## LiAsF6 in R-3, holes
HSE06 + spin-orbit coupling results
remark: The holes are so heavy that they may hop rather than move in bands, which the calculation assumes
Seebeck coefficient (1e+18 cm⁻³ doping, 900 K): 966 μV K⁻¹
Seebeck coefficient (1e+19 cm⁻³ doping, 900 K): 769 μV K⁻¹
Seebeck coefficient (1e+20 cm⁻³ doping, 900 K): 571 μV K⁻¹
Seebeck coefficient (1e+21 cm⁻³ doping, 900 K): 372 μV K⁻¹

## AgZn$_2$InS$_4$ in I$\bar{4}$2m, #121, hole carriers
HSE06 + spin-orbit coupling results
Seebeck coefficient (1e+18 cm⁻³ doping, 900 K): 752 μV K⁻¹
Seebeck coefficient (1e+19 cm⁻³ doping, 900 K): 554 μV K⁻¹
Seebeck coefficient (1e+20 cm⁻³ doping, 900 K): 358 μV K⁻¹
Seebeck coefficient (1e+21 cm⁻³ doping, 900 K): 180 μV K⁻¹

## La2MgPtO6 in P21/c, holes
r²SCAN + spin-orbit coupling results
Seebeck coefficient (1e+18 cm⁻³ doping, 900 K): 766 μV K⁻¹
Seebeck coefficient (1e+19 cm⁻³ doping, 900 K): 568 μV K⁻¹
Seebeck coefficient (1e+20 cm⁻³ doping, 900 K): 370 μV K⁻¹
Seebeck coefficient (1e+21 cm⁻³ doping, 900 K): 178 μV K⁻¹

## BaPd$_2$P$_4$ in I4/mmm, #139, hole carriers
r²SCAN + spin-orbit coupling results
remark: The undoped crystal's own electrons and holes change the coefficient by 10 μV/K or more up to 10²¹ per cm³ at 300 K, up to 10²¹ at 600 K and up to 10²¹ at 900 K, and the second set's often at heavier doping and lower temperature too. Those values hang on the overlap, and on giving electrons and holes the same relaxation time. r2SCAN can close a real gap. HSE06 gives these bands no gap
Seebeck coefficient (1e+18 cm⁻³ doping, 900 K): 31 μV K⁻¹
Seebeck coefficient (1e+19 cm⁻³ doping, 900 K): 31 μV K⁻¹
Seebeck coefficient (1e+20 cm⁻³ doping, 900 K): 32 μV K⁻¹
Seebeck coefficient (1e+21 cm⁻³ doping, 900 K): 36 μV K⁻¹

## PbO in Pnma, electrons
HSE06 + spin-orbit coupling results
Seebeck coefficient (1e+18 cm⁻³ doping, 900 K): -611 μV K⁻¹
Seebeck coefficient (1e+19 cm⁻³ doping, 900 K): -414 μV K⁻¹
Seebeck coefficient (1e+20 cm⁻³ doping, 900 K): -226 μV K⁻¹
Seebeck coefficient (1e+21 cm⁻³ doping, 900 K): -77 μV K⁻¹

## C4A3 in I$\bar{4}$3m, #217, hole carriers
r²SCAN + spin-orbit coupling results
remark: The holes are so heavy that they may hop rather than move in bands, which the calculation assumes
Seebeck coefficient (1e+18 cm⁻³ doping, 900 K): 992 μV K⁻¹
Seebeck coefficient (1e+19 cm⁻³ doping, 900 K): 795 μV K⁻¹
Seebeck coefficient (1e+20 cm⁻³ doping, 900 K): 597 μV K⁻¹
Seebeck coefficient (1e+21 cm⁻³ doping, 900 K): 401 μV K⁻¹

## vacancy-ordered double perovskite rubidium hexabromostannate(IV) in Fm$\bar{3}$m, #225, electrons in the conduction band
r²SCAN + spin-orbit coupling results
Seebeck coefficient (1e+18 cm⁻³ doping, 900 K): -504 μV K⁻¹
Seebeck coefficient (1e+19 cm⁻³ doping, 900 K): -308 μV K⁻¹
Seebeck coefficient (1e+20 cm⁻³ doping, 900 K): -134 μV K⁻¹

## BaGa2Sb2O7 in R32, holes
r²SCAN + spin-orbit coupling results
Seebeck coefficient (1e+18 cm⁻³ doping, 900 K): 813 μV K⁻¹
Seebeck coefficient (1e+19 cm⁻³ doping, 900 K): 615 μV K⁻¹
Seebeck coefficient (1e+20 cm⁻³ doping, 900 K): 417 μV K⁻¹
Seebeck coefficient (1e+21 cm⁻³ doping, 900 K): 224 μV K⁻¹

## Ga$_3$AlO$_6$ in R$\bar{3}$, #148, hole carriers
r²SCAN + spin-orbit coupling results
Seebeck coefficient (1e+18 cm⁻³ doping, 900 K): 866 μV K⁻¹
Seebeck coefficient (1e+19 cm⁻³ doping, 900 K): 667 μV K⁻¹
Seebeck coefficient (1e+20 cm⁻³ doping, 900 K): 469 μV K⁻¹
Seebeck coefficient (1e+21 cm⁻³ doping, 900 K): 273 μV K⁻¹

## β-lanthanum disulphide, hole carriers
r²SCAN + spin-orbit coupling results
remark: The undoped crystal's own electrons and holes change the coefficient by 10 μV/K or more up to 10¹⁸ per cm³ at 900 K, and the second set's often at heavier doping and lower temperature too. Those values hang on the gap, and on giving electrons and holes the same relaxation time. r2SCAN usually makes a gap too narrow. HSE06 gives these bands a gap of 1.30 eV
Seebeck coefficient (1e+18 cm⁻³ doping, 900 K): 464 μV K⁻¹
Seebeck coefficient (1e+19 cm⁻³ doping, 900 K): 496 μV K⁻¹
Seebeck coefficient (1e+20 cm⁻³ doping, 900 K): 301 μV K⁻¹
Seebeck coefficient (1e+21 cm⁻³ doping, 900 K): 107 μV K⁻¹

## Pd3Pb2S2 in R-3m, electrons
r²SCAN + spin-orbit coupling results
remark: The undoped crystal's own electrons and holes change the coefficient by 10 μV/K or more up to 10²⁰ per cm³ at 300 K, up to 10²¹ at 600 K and up to 10²¹ at 900 K, and the second set's often at heavier doping and lower temperature too. Those values hang on the overlap, and on giving electrons and holes the same relaxation time. r2SCAN can close a real gap
Seebeck coefficient (1e+18 cm⁻³ doping, 900 K): -38 μV K⁻¹
Seebeck coefficient (1e+19 cm⁻³ doping, 900 K): -38 μV K⁻¹
Seebeck coefficient (1e+20 cm⁻³ doping, 900 K): -41 μV K⁻¹
Seebeck coefficient (1e+21 cm⁻³ doping, 900 K): -57 μV K⁻¹

## Ruddlesden–Popper Na$_2$La$_2$Ti$_3$O$_{10}$, hole carriers
HSE06 + spin-orbit coupling results
Seebeck coefficient (1e+18 cm⁻³ doping, 900 K): 854 μV K⁻¹
Seebeck coefficient (1e+19 cm⁻³ doping, 900 K): 656 μV K⁻¹
Seebeck coefficient (1e+20 cm⁻³ doping, 900 K): 457 μV K⁻¹
Seebeck coefficient (1e+21 cm⁻³ doping, 900 K): 259 μV K⁻¹

## La$_3$TiP$_5$ in P6$_3$/mcm, #193, electrons in the conduction band
r²SCAN + spin-orbit coupling results
remark: The undoped crystal's own electrons and holes change the coefficient by 10 μV/K or more up to 10²¹ per cm³ at 300 K, up to 10²¹ at 600 K and up to 10²¹ at 900 K, and the second set's often at heavier doping and lower temperature too. Those values, of which some even have their sign reversed, hang on the overlap, and on giving electrons and holes the same relaxation time. r2SCAN can close a real gap. HSE06 gives these bands no gap
Seebeck coefficient (1e+18 cm⁻³ doping, 900 K): 25 μV K⁻¹
Seebeck coefficient (1e+19 cm⁻³ doping, 900 K): 25 μV K⁻¹
Seebeck coefficient (1e+20 cm⁻³ doping, 900 K): 25 μV K⁻¹
Seebeck coefficient (1e+21 cm⁻³ doping, 900 K): 29 μV K⁻¹

## hafnium titanate in Cmmm, #65, hole carriers
r²SCAN + spin-orbit coupling results
Seebeck coefficient (1e+18 cm⁻³ doping, 900 K): 728 μV K⁻¹
Seebeck coefficient (1e+19 cm⁻³ doping, 900 K): 530 μV K⁻¹
Seebeck coefficient (1e+20 cm⁻³ doping, 900 K): 334 μV K⁻¹
Seebeck coefficient (1e+21 cm⁻³ doping, 900 K): 157 μV K⁻¹

## LuBi$_2$O$_4$Cl in P4/mmm, #123, hole carriers
HSE06 + spin-orbit coupling results
Seebeck coefficient (1e+18 cm⁻³ doping, 900 K): 736 μV K⁻¹
Seebeck coefficient (1e+19 cm⁻³ doping, 900 K): 538 μV K⁻¹
Seebeck coefficient (1e+20 cm⁻³ doping, 900 K): 342 μV K⁻¹
Seebeck coefficient (1e+21 cm⁻³ doping, 900 K): 165 μV K⁻¹

## Mg$_6$ZrS$_8$ in Fm$\bar{3}$m, #225, electrons in the conduction band
HSE06 + spin-orbit coupling results
Seebeck coefficient (1e+18 cm⁻³ doping, 900 K): -766 μV K⁻¹
Seebeck coefficient (1e+19 cm⁻³ doping, 900 K): -568 μV K⁻¹
Seebeck coefficient (1e+20 cm⁻³ doping, 900 K): -370 μV K⁻¹
Seebeck coefficient (1e+21 cm⁻³ doping, 900 K): -174 μV K⁻¹